According to DFT-PBEsol, Ge<sub>3</sub>Pt<sub>2</sub> [Pnma] (+0.8% uniaxial strain along [001]) has a DOS within ~0.4 eV of E<sub>F</sub> of 0.259 states/eV per atom, a strain-induced change in total energy of 0.567 meV/atom and a uniaxial stress (tension positive) of 1.247 GPa.

According to DFT-r2SCAN, In3Cu5O4 [Cm] (at 2.5 GPa) (remark: doubtful) has a DOS within ~0.4 eV of E<sub>F</sub> of 0.175 states/eV per atom.

According to DFT (LDA), Sc8P3I3 [C2/m] has a DOS within ~0.4 eV of E<sub>F</sub> of 0.852 states/eV per atom.

At the RPBE level, pyrite-type PdS2 [Pa-3] shows a DOS within ~0.4 eV of E<sub>F</sub> of 0.569 states/eV per atom.

According to DFT-PBE, MnSb [Cmcm] has a DOS within ~0.4 eV of E<sub>F</sub> of 0.811 states/eV per atom and a maximum local spin moment of 2.611 μB. Experimentally, MnSb (NiAs type, P63/mmc) has an ordered moment of 3.3 μB (powder, for Mn, 293 K, magnetic form factor extrapolated to zero scattering vector, neutron diffraction).

At the rVV10 level, N<sub>6</sub>Nb<sub>2</sub>Ta<sub>3</sub>V [Pm] shows a DOS within ~0.4 eV of E<sub>F</sub> of 0.116 states/eV per atom.

At the DFT-PBE level, Al<sub>3</sub>C<sub>4</sub>Ta<sub>2</sub> [P6<sub>3</sub>/mmc] shows a DOS within ~0.4 eV of E<sub>F</sub> of 0.136 states/eV per atom.

At the vdW-DF2 level, TaWMo2Se8 [P3m1] shows a DOS within ~0.4 eV of E<sub>F</sub> of 0.197 states/eV per atom.

At the DFT-PBE level, BiGeMg<sub>10</sub> [C2] (at 1.5 GPa) shows a DOS within ~0.4 eV of E<sub>F</sub> of 0.435 states/eV per atom.

According to DFT-PBE, Se<sub>4</sub>SnZr [Imma] has a DOS within ~0.4 eV of E<sub>F</sub> of 0.280 states/eV per atom.

According to RPBE, NbO<sub>8</sub>TiV<sub>2</sub> [Cmmm] has a DOS within ~0.4 eV of E<sub>F</sub> of 0.445 states/eV per atom, a spin polarization near E<sub>F</sub> of 93.42 % and a maximum local spin moment of 1.101 μB.

At the DFT-PBE level, C<sub>4</sub>Nb<sub>3</sub>Ru<sub>2</sub>Ta<sub>3</sub> [P-3m1] (+2% uniaxial strain along [1-100]) shows a DOS within ~0.4 eV of E<sub>F</sub> of 0.544 states/eV per atom, a strain-induced change in total energy of 5.552 meV/atom and a uniaxial stress (tension positive) of 6.834 GPa.

At the rev-vdW-DF2 level, HfMo<sub>2</sub>S<sub>8</sub>W [P-6m2] shows a DOS within ~0.4 eV of E<sub>F</sub> of 0.115 states/eV per atom.

At the DFT-PBEsol level, N<sub>6</sub>NiSc<sub>5</sub> [P-3m1] (remark: doubtful) shows a DOS within ~0.4 eV of E<sub>F</sub> of 0.266 states/eV per atom and a spin polarization near E<sub>F</sub> of 68.50 %.

At the PBE+D3(BJ) level, NbS<sub>8</sub>W<sub>3</sub> [Pmm2] (+0.75% shear strain between [100] and [001]) shows a DOS within ~0.4 eV of E<sub>F</sub> of 0.229 states/eV per atom, a strain-induced change in total energy of 0.271 meV/atom and a shear stress τ of 0.673 GPa.

According to AM05, As<sub>3</sub>B<sub>5</sub>GaP<sub>3</sub> [P3m1] (+1.5% uniaxial strain along [0001]) has a DOS within ~0.4 eV of E<sub>F</sub> of 0.178 states/eV per atom.